monoclinic K$_{2}$RuBr$_{6}$ (space group C2/m, #12) by r²SCAN → maximum local spin moment 1.516 μB
congolite (Fe$_{3}$B$_{7}$O$_{13}$Cl) by PBEsol → maximum local spin moment 3.443 μB
tetragonal Tb$_{2}$O$_{2}$Te (space group I4/mmm, #139) by r²SCAN-L → maximum local spin moment 5.721 μB
Ba2OFAt (space group C2/m), La substituting for Ba (5-fold site), 1 in 12 by PBEsol (remark: doubtful: the result may have an error that comes from the set-up or the analysis) → maximum local spin moment 0.053 μB
trirutile-type MgTa$_{2}$O$_{6}$, Mo dopant on a Mg site (Mo$_\text{Mg}$), 1 in 4 by PBEsol (remark: doubtful: two programs disagree under PBEsol) → maximum local spin moment 1.122 μB
rhombohedral LiGdS$_{2}$ (space group R-3m, #166) by r²SCAN → maximum local spin moment 6.766 μB
RbMgCrF6 (space group P312) by HSE06 → maximum local spin moment 2.586 μB
rhombohedral RbNdO$_{2}$(11-20) (space group R-3m, #166), 3.6 Å film by r²SCAN → maximum local spin moment 2.677 μB
rhombohedral Mn$_{2}$Cr$_{3}$AlS$_{8}$ (space group R-3m, #166) by MS-B86bl → maximum local spin moment 4.289 μB
orthorhombic CaRuO$_{3}$(001) (space group Pnma, #62), 5.3 Å film by HSE06 (remark: doubtful: the result may have an error that comes from the set-up or the analysis) → maximum local spin moment 1.171 μB
NaCuF3 (space group Pnma), (001) surface, 10.7 Å film by PBEsol (remark: doubtful: two programs disagree under PBEsol) → maximum local spin moment 0.698 μB
CrF5 (space group C2/c) by r²SCAN → maximum local spin moment 0.883 μB
triclinic Li$_{2}$TlMnBr$_{6}$(100) (space group P-1, #2), 5.2 Å film by HSE06 → maximum local spin moment 4.054 μB
rhombohedral PtCoO$_{2}$ (space group R-3m, #166), Mn dopant on a Co site (Mn$_\text{Co}$), 1 in 7 by r²SCAN (remark: doubtful: differences from other cells or methods may come from unequal k-meshes, smearings or other settings) → maximum local spin moment 3.308 μB
perovskite InCrO$_{3}$(001), 7.7 Å film by HLE17 (remark: not the ground state) → maximum local spin moment 3.019 μB
orthorhombic Mo$_{2}$RhCo$_{5}$ (space group Amm2, #38) by r²SCAN → maximum local spin moment 1.047 μB
trigonal Li$_{3}$CeSb$_{2}$ (space group P-3m1, #164) by PBEsol → maximum local spin moment 0.884 μB
sinoite (Si$_{2}$N$_{2}$O), Nb dopant on a Si site (Nb$_\text{Si}$), 1 in 16 by r²SCAN (remark: doubtful: two programs disagree under PBEsol) → maximum local spin moment 0.480 μB
rhombohedral Zr$_{3}$VTe$_{8}$ (space group R-3m, #166) by HSE06+D3(BJ) → maximum local spin moment 2.033 μB
orthorhombic CrSCl (space group Pmmn, #59), two-dimensional (2D) nanosheet, 1 layer by r²SCAN → maximum local spin moment 3.042 μB
VPt2S3Se3 (space group Cm), sheet, 1 layer by LDA (remark: doubtful: the smearing may have much effect on the result) → maximum local spin moment 0.947 μB
triclinic VP$_{2}$O$_{7}$ (space group P1, #1) by optB88-vdW → maximum local spin moment 0.970 μB
Ruddlesden–Popper Sr$_{4}$Ti$_{3}$O$_{10}$, Ga dopant on a Ti site (Ga$_\text{Ti}$) (site 2 of 2), 16.7% Ga by PBEsol0 (remark: doubtful) → maximum local spin moment 0.089 μB
monoclinic K$_{2}$CdN$_{12}$ (space group C2/m, #12), neutral K-site vacancy (V$_\text{K}$), 45-atom cell by PBEsol → maximum local spin moment 0.034 μB
monoclinic Zr$_{2}$VN$_{2}$(100) (space group C2/m, #12), 9.0 Å film by PBEsol (remark: doubtful: differences from other cells or methods may come from unequal k-meshes, smearings or other settings) → maximum local spin moment 0.935 μB
YGaI4 (space group C2/m), neutral I vacancy (next to 2 Ga and 1 Y), 36-atom cell by RS-DDH → maximum local spin moment 0.187 μB
Gd2O3, (11-20) film, about 7 Å thick by MVS → maximum local spin moment 6.762 μB
rhombohedral NdOF(0001), 6.5 Å film by PBEsol → maximum local spin moment 2.905 μB
tetragonal Sr$_{2}$MnO$_{3}$Cl(100) (space group P4/nmm, #129), 3.9 Å film by HSE06 (remark: doubtful: the result may have an error that comes from the set-up or the analysis) → maximum local spin moment 3.370 μB
K2FeGeTe4 (space group I-42m) by PBEsol → maximum local spin moment 3.240 μB
monoclinic Sc$_{6}$IrCo$_{5}$ (space group C2/m, #12) by LDA (remark: doubtful: the smearing may have much effect on the result) → maximum local spin moment 0.004 μB
tetragonal Hf$_{3}$Cr$_{2}$N$_{5}$ (space group I4/mmm, #139) by HSE06 → maximum local spin moment 3.043 μB